Simulation summary

Calculations on Te6As3P5 [Pm] with rev-vdW-DF2 yield a mean distance from As to its 3 nearest neighbours of 2.654 Å and a mean distance from P to its 3 nearest neighbours of 2.622 Å. With DFT-r2SCAN, we obtain for La4Cu4AsP3 [Imm2, no. 44] a mean distance from As to its 3 nearest neighbours of 2.392 Å. With DFT-r2SCAN, we obtain for Ba3Hf3As5P [Cm, no. 8] a mean distance from As to its 3 nearest neighbours of 2.769 Å and a mean distance from P to its 3 nearest neighbours of 2.684 Å.